Computed values

At the level of a mean-field microkinetic model on rev-vdW-DF2 (worse than guessing on published processes), plasma-free ALD of W metal on W(110) by successive pulses of WOF4, HI and H2 (doses: 10 Pa for 2 s then 100 Pa for 10 s then 100 Pa for 10 s, with 5 s purges) (remark: this model missed its lab check; saturation is unsure, as dense layers rebuild the surface; no growth of W; that may be false, as this functional puts deposition too far uphill) shows a net W loading per cycle at T = 100 °C of 0.00 atoms/nm², a net W loading per cycle at T = 200 °C of 0.00 atoms/nm², a net W loading per cycle at T = 300 °C of 0.00 atoms/nm² and a net W loading per cycle at T = 400 °C of 0.011 atoms/nm².